Computed values

formula & symmetry & system & functional & distance between silicon and its closest atom in the bulk, charge -1 [Å] & net charge on the silicon atom from Löwdin population analysis, for the bulk defect with total charge -1 [e] \\
\hline
InP & F-43m & Si on P's site at the P core of the perfect 60° dislocation, Burgers vector 1/2⟨110⟩, line along ⟨110⟩, glide plane (111), core structure: glide set, with a 5/7 ring and a single period, one defect per 16.7 Å of line & r²SCAN & 2.53 & -0.29 \\